| Compound | Symmetry | Case | Method | Anisotropic Migdal–Eliashberg critical temperature T<sub>c</sub> (r²SCAN, SOC-corrected where applicable) [K] |
|---|---|---|---|---|
| orthorhombic Ti<sub>3</sub>GeO | Cmcm | spin-orbit: if heavy | anisotropic Eliashberg theory in r2SCAN | 1.2 |
| CrB-type SrSi | Cmcm | - | anisotropic Eliashberg theory in r2SCAN | 0.0 |
| monoclinic Zr<sub>2</sub>V<sub>2</sub>C<sub>3</sub> | C2/m | - | anisotropic Eliashberg theory in r2SCAN | 0.7 |
| orthorhombic Dy<sub>3</sub>CS<sub>2</sub> | Immm | - | anisotropic Eliashberg theory in r2SCAN | 0.4 |
| La2Rh6B | Fm-3m | - | anisotropic Eliashberg theory in r2SCAN | 0.3 |
| Zr2Cu | I4/mmm | - | anisotropic Eliashberg theory in r2SCAN | 0.9 |
| tetragonal LaMgAl<sub>3</sub> | I-4m2 | - | anisotropic Eliashberg theory in r2SCAN | 0.3 |
| cubic Pd<sub>7</sub>Ga | Fm-3m | - | anisotropic Eliashberg theory in r2SCAN | 0.1 |
| EuGe2-type BaSi<sub>2</sub> | - | - | anisotropic Eliashberg theory in r2SCAN | 0.1 |
| orthorhombic Sc<sub>4</sub>S<sub>3</sub> | Cmmm | - | anisotropic Eliashberg theory in r2SCAN | 0.3 |
| tetragonal Y<sub>2</sub>MgGe<sub>2</sub> | P4/mbm | - | anisotropic Eliashberg theory in r2SCAN | 0.0 |
| tetragonal Y<sub>4</sub>P<sub>3</sub>Se | I4/mmm | - | anisotropic Eliashberg theory in r2SCAN | 0.0 |
| hexagonal Sc<sub>2</sub>MgO | P6<sub>3</sub>/mmc | spin-orbit: if heavy | anisotropic Eliashberg theory in r2SCAN | 0.2 |
| orthorhombic SrRh<sub>2</sub>Ga<sub>3</sub> | Cmcm | - | anisotropic Eliashberg theory in r2SCAN | 0.1 |
| La2Ni2Ag | Cmmm | - | anisotropic Eliashberg theory in r2SCAN | 1.6 |
| trigonal Tb<sub>3</sub>P<sub>2</sub>Se | P-3m1 | - | anisotropic Eliashberg theory in r2SCAN | 0.0 |
| orthorhombic Ti<sub>5</sub>ON<sub>4</sub> | Immm | - | anisotropic Eliashberg theory in r2SCAN | 24.1 |
| orthorhombic La<sub>3</sub>Ni<sub>2</sub>In<sub>7</sub> | Cmmm | - | anisotropic Eliashberg theory in r2SCAN | 1.5 |
| Y4ZrN5 | C2/m | spin-orbit: if heavy | anisotropic Eliashberg theory in r2SCAN | 0.2 |
| tetragonal SrPd<sub>4</sub>Al<sub>8</sub> | I4/mmm | - | anisotropic Eliashberg theory in r2SCAN | 0.0 |
| Mo2C | Pbcn | - | anisotropic Eliashberg theory in r2SCAN | 6.5 |
| orthorhombic Sc<sub>3</sub>TiN<sub>4</sub> | Cmmm | spin-orbit: if heavy | anisotropic Eliashberg theory in r2SCAN | 1.3 |
| YMo2Al4 | I4/mmm | - | anisotropic Eliashberg theory in r2SCAN | 0.0 |
| tetragonal TiIn<sub>3</sub> | I4/mmm | - | anisotropic Eliashberg theory in r2SCAN | 0.0 |
| rhombohedral Sc<sub>4</sub>ZrN<sub>4</sub> | R-3m | spin-orbit: if heavy | anisotropic Eliashberg theory in r2SCAN | 1.3 |
| orthorhombic Ba<sub>2</sub>LaO<sub>3</sub> | Immm | - | anisotropic Eliashberg theory in r2SCAN | 0.7 |
| hexagonal Mg<sub>2</sub>Cu<sub>3</sub>Be | P6<sub>3</sub>/mmc | - | anisotropic Eliashberg theory in r2SCAN | 0.0 |
| FeB-type TiSi | Pnma | - | anisotropic Eliashberg theory in r2SCAN | 0.0 |
| hexagonal Sc<sub>2</sub>InS | P6<sub>3</sub>/mmc | spin-orbit: if heavy | anisotropic Eliashberg theory in r2SCAN | 0.2 |
| La3ZrO | Pm-3m | - | anisotropic Eliashberg theory in r2SCAN | 3.4 |
| cubic Sc<sub>2</sub>RhAl | Fm-3m | spin-orbit: if heavy | anisotropic Eliashberg theory in r2SCAN | 0.1 |
| Y2Ni2Ga | Immm | - | anisotropic Eliashberg theory in r2SCAN | 0.2 |